First-principles data

- CuNdCsTe₃ in No. 63: r2SCAN bulk modulus 19 GPa
- In₂RhY in No. 63: r2SCAN bulk modulus 96 GPa
- SrCa(CO3)2 in Pmc21: r2SCAN bulk modulus 77 GPa
- Hf₆CN₂ in No. 12: r2SCAN bulk modulus 175 GPa
- Zr4NbGa3 in I4/mcm: r2SCAN bulk modulus 123 GPa
- Zn₂Au₃Ac in No. 63: r2SCAN bulk modulus 87 GPa
- Ge2N3H in Cmc21: r2SCAN bulk modulus 73 GPa
- Y4Te3 in Cmmm: r2SCAN bulk modulus 59 GPa
- Na3InO3 in P21/c: r2SCAN bulk modulus 53 GPa
- Y2TeS2 in Immm: r²SCAN+rVV10 bulk modulus 52 GPa
- Ti2Ge3 in Immm: r2SCAN bulk modulus 119 GPa
- Pb₂La₅Sb in No. 55: r²SCAN+rVV10 bulk modulus 48 GPa
- BaVTeO6 in P-31c: r2SCAN bulk modulus 98 GPa
- V₃TaC in No. 62: r2SCAN bulk modulus 247 GPa
- SnMnCaO₄ in No. 26: r²SCAN+U bulk modulus 146 GPa
- Au₅Cu₂Pd₅ in No. 12: r2SCAN bulk modulus 168 GPa
- β-calcium tetraborate: r2SCAN bulk modulus 144 GPa
- Fe47CuGe16 in I4/mmm: r2SCAN bulk modulus 165 GPa
- Zr₂ScSi₂ in No. 127: r²SCAN+rVV10 bulk modulus 128 GPa
- CoScGe in No. 62: r2SCAN bulk modulus 116 GPa
- Sm3GaO6 in Cmc21: r2SCAN bulk modulus 145 GPa
- Ga₇PdFe₈Te₈O₄₈ in No. 5: r2SCAN bulk modulus 185 GPa
- Pd₅Fe₃ in No. 65: r2SCAN bulk modulus 180 GPa
- MgCd2ZnSe4 in I-42m: r²SCAN+rVV10 bulk modulus 56 GPa